Computed values

crystal; space group; functional; computed band gap with spin-orbit coupling [eV]
PtSnTe4; #10; r2SCAN+rVV10; 0.00
Ir2La3Zn3; #63; r2SCAN; 0.00
Ca2Y3Pt4; P21/c; r2SCAN; 0.00
Au3Ba2BiGa4; #115; r2SCAN; 0.00
CaIr2NbTi; #119; r2SCAN; 0.00
InPPt4; #123; HSE06; 0.00
AsBa2BiGa; #11; HSE06; 0.00
Ir2MgSi; #63; r2SCAN; 0.00
FeGaIrNb; #216; r2SCAN; 0.00
Ba6Au2As; Pnnm; r2SCAN; 0.00
GaMg14Sn; #123; r2SCAN; 0.00
Ni15Sb4Ti; #123; r2SCAN; 0.00
Ta4Nb3Rh; P4/mmm; r2SCAN; 0.00
La2PdPt3In2; P3m1; r2SCAN; 0.00
K2LuIrO6; Fm-3m; r2SCAN; 0.00
Pd8Bi4S; Pmm2; r2SCAN; 0.00